First-principles data

## α-cristobalite SiO2(101) slab with 4.9 single Si–OH groups per square nanometer of surface, reaction Ga-O-H* + Sn(NMe2)4 → Ga-O-Sn(NMe2)3* + HNMe2 (next cycle's ligand exchange; following O-H* + GaMe3 → O-GaMe2* + CH4 and then O-GaMe2* + H2O → O-GaMe(OH)* + CH4 and then O-GaMe(OH)* + H2O → O-Ga(OH)2* + CH4; the grafted Ga is bonded to one O and one OH of the surface), periodic cell with a 1.63 nm² cross section
r2SCAN+rVV10 results
remark: the starting surface has a lower form
d(Sn–O) of the new bond in the product: 1.96 Å